## ZrTaN [#129]
r2SCAN results
heat of formation: -1.27 eV/atom

## Cr1.25V3.75Si3 [#140], random substitutional alloy
r2SCAN results
heat of formation: -0.51 eV/atom

## CaxSr1−xV4O9 (x = 0.375) [#85], random substitutional alloy
r²SCAN+U results
heat of formation: -2.65 eV/atom

## C16H16Ag2F6N2O6S4 [#2]
r²SCAN+rVV10 results
heat of formation: -0.51 eV/atom